First-principles data

At the GGA-PBE level, monoclinic HfGe₅N₄O₆ (Cm) (remark: doubtful) shows a hole eff. mass (directional harmonic avg.) of 1.272 mₑ.

According to PBE+D3(BJ), tetragonal Rb₂CdI₄ (I4/mmm) has a hole eff. mass (directional harmonic avg.) of 1.431 mₑ.